r²SCAN+rVV10 gives an adsorbed Mn monomer on compressively strained Cu(111) (3%, biaxial) (remark: not checked against measurements) a lowest-barrier direction's hop activation energy of 0.023 eV.